* Wulff shape of α-PbO2-type (Pbcn) TiO2, with water at a chemical potential of -1.0 eV from a free molecule's energy at 0 K, built from the faces (001), (100), (110): r²SCAN+rVV10 (remark: not checked against measurements) area share of the (110) faces 72 %, area share of the (001) faces 28 %, area share of the (100) faces 0.0 %